{"formula": "monoclinic S2Sc6SeTe3 (010) surface", "sg": "C2/m", "case": "17.4 Å thin film", "xc": "PET-OMat-S (machine-learned potential)", "surface energy γ [J m-2]": 0.88}
{"formula": "Cu3Au-type Pd3Sn", "case": "Pt_Sn, substituted fraction x = 1/8", "xc": "GGA-PBEsol", "computed HOMO-LUMO energy gap ΔE_HL [eV]": 0.000}
{"formula": "Sb2Se3", "case": "S substituting for Se (site 1 of 2) in a sheet, 1 in 18", "xc": "HISS", "remark": "doubtful: the result may have an error that comes from the set-up or the analysis", "ionization potential (IP) [eV]": 5.62}
{"formula": "monoclinic Br4NbOTl", "sg": "C2", "xc": "optB88-vdW", "orientationally averaged effective hole mass (harmonic average) [m_e]": 0.593}
{"formula": "ZrSnS2Te2", "sg": "P-3m1", "case": "neutral S-on-Sn antisite, 24-atom cell", "xc": "r2SCAN+D3(BJ)", "electronic density of states near the Fermi level (within about 0.4 eV) [states/eV per atom]": 0.352}
{"formula": "trigonal Al5In3N6P2", "sg": "P3m1", "case": "Ge_Al (site 2 of 5), substituted fraction x = 1/15", "xc": "GGA-PBEsol", "electronic density of states near the Fermi level (within about 0.4 eV) [states/eV per atom]": 0.100}
{"formula": "cubic CdCsF6NiRb", "sg": "F-43m", "xc": "B1WC", "remark": "not the ground state", "computed energy band gap [eV]": 4.55}
{"formula": "monoclinic GaN6Sc5", "sg": "C2/m", "xc": "GGA-PBEsol", "B_0 [GPa]": 216}
{"formula": "rhombohedral Al4CaIr2Rh", "sg": "R-3m", "xc": "GGA-PBEsol", "C33 [GPa]": 93.94, "C44 [GPa]": 64.93, "Poisson's ratio from the Hill-averaged bulk and shear moduli": 0.228, "isotropic aggregate V_P [km/s]": 4.843, "speed of sound (shear waves, polycrystal) [km/s]": 2.876, "Debye temperature Θ_D from the average sound velocity [K]": 373.2}
{"formula": "hexagonal InN2Ti4Zn", "sg": "P-6m2", "case": "Zn_In[0], 32-site supercell", "xc": "GGA-PBEsol", "electronic density of states near the Fermi level (within about 0.4 eV) [states/eV per atom]": 0.478}
{"formula": "FrZnI3", "sg": "Cmc21", "case": "(010) surface, 22.1 Å film", "xc": "r²SCAN", "surface energy γ [J m-2]": 0.07}
{"formula": "triclinic Hf2Pt4SSe8Te3", "sg": "P1", "xc": "rev-vdW-DF2", "formation energy from the elements [eV per atom]": -0.60}